Calculated properties

| Compound | Case | Theory | Remark | Result |
|---|---|---|---|---|
| bare Cu(100) surface | reaction HfCp(NMe2)3 → C11H22HfN3* + H* (by C-H scission; HfCp(NMe2)3 = (cyclopentadienyl)tris(dimethylamido)hafnium), surface cell area 1.01 nm² | rev-vdW-DF2//r2SCAN+rVV10 | r2SCAN+rVV10 missed its lab check on barriers; crowded by its periodic images | ΔETS (vs. separated reactants) 0.01 eV |
| a-Si3N4 with 4.3 NH2/nm² and 4.3 NH/nm² | tricarbonyl(trimethylenemethane)ruthenium adsorbed on a full inhibitor layer of pinacolborane (bound by HBpin + H* → BC6H12O2* + H2; 1.7 per nm²), less one molecule per cell,, surface cell area 1.16 nm² | ωB97M-V//r2SCAN+rVV10 | not checked against measurements; one patch of a glass that a learned potential made; the slab has a lower form | energy of molecular adsorption, with negative values meaning bound -0.89 eV |
| amorphous SiO2 with 4.1 OH per nm² | reaction O-H* + Mn(iPr-amd)2 → O-Mn(iPr-amd)* + HiPr-amd (Mn(iPr-amd)2 = bis(N,N'-diisopropylacetamidinato)manganese), 1.45 nm² cell, gas at 10 Pa | transition-state theory on rev-vdW-DF2//r2SCAN+rVV10 | not checked against measurements; an upper limit; one patch of a glass that a learned potential made; the slab has a lower form | Ea,des of the gaseous product at 250 °C (Arrhenius) 1.57 eV; lg(k_des/s⁻¹) for gaseous product desorption, T = 250 °C 4.7 |
| a-HfO2 with a surface OH coverage of 6.7 per nm² | HfCl4 adsorbed on a full inhibitor layer of p-toluidine (bound by toluidine + OH* → C7H8N* + H2O; 4.2 per nm²), less one molecule per cell,, surface cell area 1.19 nm² | HSE06-D3(BJ)//r2SCAN+rVV10 | not checked against measurements; includes a rearrangement of the surface; it binds more strongly between the inhibitors; one patch of a glass that a learned potential made | energy of molecular adsorption, with negative values meaning bound -1.02 eV |
| bare W(110) surface | reaction LaCp3 → C15H14La* + H* (by C-H scission; LaCp3 = tris(cyclopentadienyl)lanthanum) at a full inhibitor layer of aniline (bound by aniline → C6H6N* + ½ H2; 2.7 per nm²), surface cell area 1.48 nm² | optB88-vdW//r2SCAN+rVV10 | not checked against measurements; an unconfirmed saddle; the inhibitors move aside, over an unknown barrier | ΔETS (vs. separated reactants) 0.25 eV; activation energy Ea referenced to the adsorbed state 1.59 eV; transition-state destabilization by the inhibitor (positive if raised), inhibited minus uninhibited surface at their respective best sites 2.95 eV |
| Si(100)-(2×1), with one OH and one H on each dimer, and every OH on the same side of the row | reaction O-H* + Hf(MeCp)2Me(OMe) → O-Hf(MeCp)2Me* + MeOH (Hf(MeCp)2Me(OMe) = methoxo(methyl)bis(methylcyclopentadienyl)hafnium), 1.18 nm² cell, gas at 10 Pa | transition-state theory on r2SCAN+rVV10 | this method missed its lab check on sticking probabilities | Arrhenius activation energy referenced to the adsorbed state at 250 °C 0.43 eV; lg(A/s⁻¹) for the forward reaction of the adsorbed reactant, T = 250 °C 11.6; log k (base 10, k in s⁻¹) for the surface reaction from the adsorbed state at 250 °C 7.4; log10 of the reverse rate constant in s⁻¹ at 250 °C 6.7; log10 of the reaction probability at 250 °C -3.5 |
| bare Ru(0001) surface | reaction C12H28NSi* → CH2* + C11H26NSi* at a full inhibitor layer of (dimethylamino)dimethyl(octyl)silane (bound by SiMe2(nOct)(NMe2) → SiC12H28N* + ½ H2; 1.9 per nm²), surface cell area 1.57 nm² | r2SCAN+rVV10 | this method missed its lab check on layers' densities and losses; some of the layer's molecules broke further as it was packed; the products may lie far above their lowest places; the reference surface relaxed to a lower form | reaction energy ΔE, products in the adsorbed state 0.10 eV |
| a-Al2O3 with a surface OH coverage of 7.2 per nm² | reaction [C5H7O2]* + Hf(NMe2)4 → NMe2* + [C5H7O2]Hf(NMe2)3* (Hf(NMe2)4 = tetrakis(dimethylamido)hafnium) at a full inhibitor layer of acetylacetone (enol) (bound by Hacac + OH* → C5H7O2* + H2O; 3.6 per nm²), surface cell area 1.11 nm² | r2SCAN+rVV10 | not checked against measurements; from a constrained structure, not a true saddle; one patch of a glass that a learned potential made; the slab has a lower form; the top may be a constrained point on the way into the layer | ΔETS (vs. separated reactants) 1.53 eV |
| clean TiN(100) | tris(acetylacetonato)iridium adsorbed, surface cell area 1.78 nm² | r2SCAN+rVV10 | the adsorbed molecule has a nearly broken bond | supercell dipole moment change due to adsorption, positive when the positive end points to the vacuum 0.23 e Å; work function change ΔΦ on adsorption -0.26 eV; zero-point vibrational energy correction to E_ads -0.10 eV; adsorption entropy from harmonic vibrational frequencies at 250 °C and 1 bar -271 J/(mol K) |
| amorphous MoO3 with an OH density of 4.1 nm⁻², as a model of native Mo oxide | reaction Ru(EtCp)2 → C14H17Ru* + H* (by C-H scission; Ru(EtCp)2 = bis(ethylcyclopentadienyl)ruthenium) at a full inhibitor layer of bis(dimethylamino)dimethylsilane (bound by SiMe2(NMe2)2 + H* → SiC4H12N* + C2H7N; 2.0 per nm²), less one molecule per cell,, surface cell area 1.46 nm² | rev-vdW-DF2//r2SCAN+rVV10 | not checked against measurements; one patch of a glass that a learned potential made | energy change of reaction from isolated reactants to adsorbed products -0.14 eV |
| bare Pt(111) surface | reaction Ru(tmm)(CO)3 → C7H5O3Ru* + H* (by C-H scission; Ru(tmm)(CO)3 = tricarbonyl(trimethylenemethane)ruthenium) at a full inhibitor layer of acetic acid (bound by AcOH → C2H3O2* + ½ H2; 7.2 per nm²), less one molecule per cell,, surface cell area 1.67 nm² | r2SCAN+rVV10 | not checked against measurements; the top may be a constrained point on the way into the layer | ΔETS (vs. separated reactants) 1.68 eV; transition-state destabilization by the inhibitor (positive if raised), inhibited minus uninhibited surface at their respective best sites 4.71 eV |
| hydroxylated hexagonal La2O3(0001), with 10.0 OH per nm² | reaction Ru(tmm)(CO)3 → RuC7H6O3* (in which the surface's O-H bond parts; Ru(tmm)(CO)3 = tricarbonyl(trimethylenemethane)ruthenium) at a full inhibitor layer of aniline (bound by aniline + OH* → C6H6N* + H2O; 3.3 per nm²), 1.20 nm² cell, gas at 10 Pa | transition-state theory on r2SCAN+rVV10 | not checked against measurements; includes a rearrangement of the surface; other bonds change too; the inhibitors move aside, over an unknown barrier; the slab has a lower form; the surface has many forms, and lower ones may exist; with estimated vibrations | log10(net TOF / s⁻¹) at 150 °C, without competing reactions -15.4; log10(net TOF / s⁻¹) at 250 °C, without competing reactions -12.7; log10(net TOF / s⁻¹) at 350 °C, without competing reactions -11.2 |